First-principles data

- the gas-phase ligand exchange Zr(C2H5)F3 + Zn(C2H5)2 → Zr(C2H5)2F2 + Zn(C2H5)F: ωB97X-D3(BJ) length of the newly formed Zr–C bond in the first product 2.21 Å, Mayer bond order of the first product's new zirconium–carbon bond 0.97, charge on Zr in the first product from Hirshfeld population analysis 0.83 e, length of the newly formed Zn–F bond in the second product 1.76 Å, Zn–F Mayer bond order in the second product (new bond) 0.79, net charge on Zn in the second product from Hirshfeld population analysis 0.56 e